Calculated properties

1. wurtzite-type Al0.75Sc0.25N with gadolinium substituted on 8.33% of the cation sites, unstressed, disorder represented by a single Al32Sc12Gd4N48 quasirandom cell: r2SCAN+rVV10 mass density ρ 3.965 g/cm3, effective polar optical phonon frequency in the plane normal to c 588 cm⁻¹, effective polar phonon frequency for E ∥ c 475 cm⁻¹
2. Mo-doped monoclinic HfO2 (P21/c) with 12.5% of cation sites doped and charge-compensating cation vacancies on 6.25% of cation sites, unstressed, disorder represented by a single Hf26Mo4O64 quasirandom cell: r2SCAN+rVV10 mass density ρ 9.233 g/cm3, effective polar phonon frequency 334 cm⁻¹
3. Ta4N5 in the amorphous state, equal spin-up and spin-down densities imposed: RPBE on rescaled r2SCAN cells (remark: not checked against measurements; a learned potential made the glass) material density 11.89 g/cm3
4. Pca2₁ ZrO2:N (3.12% anion-site substitution, 1.56% of O sites vacant for charge compensation), (111) film, ε_biaxial = -2%, Zr32O61N2 per cell: r2SCAN+rVV10 mass density ρ 6.108 g/cm3, effective polar phonon frequency 314 cm⁻¹
5. monoclinic (P21/c) ZrO2 with uncompensated vacancies on 1.56% of the O sites, clamped to the polar phase's (001) plane at -2% biaxial strain, in its own lowest orientation, Zr32O63 cell: r2SCAN+rVV10 mass density ρ 6.006 g/cm3, effective polar phonon frequency 371 cm⁻¹
6. Ba-doped m-ZrO2 (P21/c), 3.12 cat% Ba, with 1.56% compensating O vacancies, epitaxially strained to the (001) plane of the polar phase at -2% biaxial strain, in its own lowest-energy orientation, single Zr31BaO63 SQS: r2SCAN+rVV10 mass density ρ 6.028 g/cm3, effective polar phonon frequency 359 cm⁻¹
7. solid Hf(C7H7)(C5H5) (C7H7 has SMILES C1=CC=C[CH-]C=C1), molecular crystal, space group Pnma, 4 formula units per primitive cell, hypothetical packing copied from the Zr analogue: rev-vdW-DF2 ρ_calc 2.381 g/cm3, length of the shortest crystallographic axis 8.133 Å, middle lattice constant 10.483 Å, greatest of the three unit-cell edge lengths 10.950 Å, lowest zone-centre optical phonon wavenumber 28 cm⁻¹
8. solid Ga(C7H11N2)(Me)2 (C7H11N2 has SMILES CN(C)Cc1ccc[n-]1), molecular crystal, sp. gr. P21/c, Z(primitive) = 4, assumed isotypic with the Al analogue: rev-vdW-DF2 ρ_calc 1.386 g/cm3, unique-axis length 8.952 Å